Q: What does DFT-r2SCAN give for cubic Ba$_{4}$Ag$_{6}$F$_{19}$ (I23)?
A: The atomic volume is 16 Å^3/atom.

Task: estimate the DFT-r2SCAN result for Sr2Au15Sb2 (R-3m).
Answer: atomic volume 21 Å^3/atom

Q: What does DFT-r2SCAN give for monoclinic LaMg$_{2}$Cu$_{2}$ (C2/m)?
A: The atomic volume is 22 Å^3/atom.

Task: estimate the r2SCAN+rVV10 result for C14H14O3 (P-1).
Answer: atomic volume 8 Å^3/atom

Task: estimate the DFT-r2SCAN result for orthorhombic YIrGa (Pnma).
Answer: atomic volume 19 Å^3/atom

Q: What does DFT-r2SCAN give for MnCoPt6 (P4/mmm)?
A: The atomic volume is 15 Å^3/atom.

Q: What does DFT-r2SCAN give for Ga3Al11 (Immm)?
A: The atomic volume is 18 Å^3/atom.

Q: What does r2SCAN+rVV10 give for monoclinic Tl$_{3}$LaSm$_{2}$Te$_{6}$ (C2/m)?
A: The atomic volume is 36 Å^3/atom.

Task: estimate the r2SCAN+rVV10 result for C13H14O2 (P21).
Answer: atomic volume 9 Å^3/atom

Task: estimate the DFT-r2SCAN result for orthorhombic LaFeGe$_{2}$ (Cmmm).
Answer: atomic volume 20 Å^3/atom

Task: estimate the DFT-r2SCAN result for Sr5AgAu2 (I4/mcm).
Answer: atomic volume 34 Å^3/atom

Task: estimate the DFT-r2SCAN result for tetragonal TiNi$_{5}$Si (P4/mmm).
Answer: atomic volume 12 Å^3/atom

Q: What does DFT-r2SCAN give for tetragonal Sc$_{4}$Ir$_{5}$Zn (P4/mmm)?
A: The atomic volume is 16 Å^3/atom.

Task: estimate the DFT-r2SCAN result for monoclinic CaNiCu (Cm).
Answer: atomic volume 17 Å^3/atom

Q: What does DFT-r2SCAN give for tetragonal HfZrZnAl (I$\bar{4}$m2)?
A: The atomic volume is 18 Å^3/atom.

Q: What does DFT-r2SCAN give for SrCa2SbO6 (R-3)?
A: The atomic volume is 15 Å^3/atom.